Simulation summary

InGaAsBi(11-20) surface (R3m), 6.6 Å slab / HSE06+D4 / IP: 4.73 eV
cubic TiS2 (Fd-3m), (001) surface, 9.8 Å film / HSE / calculated direct gap Eg,dir: 0.944 eV
chromium disilicide (I4/mmm) / GGA-PBEsol / enthalpy of formation: -0.48 eV atom⁻¹ [measured: CrSi2 (P6222): formation enthalpy -23 kcal/mol, or -0.332 eV/atom (298 K)]
AlVSe2Te2 (Pm), sheet, 2 layers / PBE+D3(BJ) (remark: doubtful) / workfunction: 5.23 eV